According to DFT-LDA, polar o-HfO2 with 3.12% of the cations replaced by Ba and 1.56% of the O sites left vacant as compensation ((001) film at -2% biaxial strain, one quasi-random Hf31BaO63 cell, lowest unconstrained path found for polarization reversal in 32 formula units) (remark: not checked against measurements; the path passes a structure below both polar states) has a ferroelectric switching barrier of 31.3 meV per formula unit.